Al₄Ga₃AuLa₂ (P4̄m2) by r2SCAN -> Ga 4s orbital occupancy per atom 1.0, occupied Ga 4s band centre relative to EF -7.24 eV, Ga 4p orbital occupancy per atom 2.3, occupied Ga 4p band centre relative to EF -3.34 eV, Al 3p orbital occupancy per atom 2.0, occupied Al 3p band centre relative to EF -3.72 eV